| crystal | symmetry | functional | remark | ΔEf [eV atom⁻¹] |
|---|---|---|---|---|
| CaRuSn | P4/nmm, tetragonal | DFT-PBEsol | - | -0.4 |
| Si₂C | P2/m, monoclinic | hybrid DFT (HSE06) | doubtful: it includes the strain energy of another functional's geometry | 0.2 |
| ZnInF₆ | R-3, rhombohedral | DFT-PBEsol | - | -2.0 |
| MnCoAlB₂ | Amm2, orthorhombic | SevenNet-l3i5 (machine-learned potential) | - | -0.5 |
| WRu₄ | I4/m, tetragonal | DFT (r2SCAN) | - | 0.1 |
| Nb3Ge | Cmcm | hybrid DFT (HSE06) | - | -0.4 |
| Rh₃Cu | P-6m2, hexagonal | DFT-PBEsol | - | 0.1 |
| Sr₄Cd₂BiSb₃ | Cm, monoclinic | vdW-DF-cx | doubtful: it includes the strain energy of another functional's geometry | -0.9 |
| TiPtCo2 | P21/m | DFT-PBEsol | - | -0.5 |
| Co₇Cu₃ | P3m1, trigonal | DFT (LDA) | doubtful: it includes the strain energy of another functional's geometry | 0.1 |
| RuCo₃NiAg₃ | P1, triclinic | DFT-PBEsol | - | 0.3 |
| La₃BiO₃ | C2/m, monoclinic | DFT-PBEsol | - | -2.8 |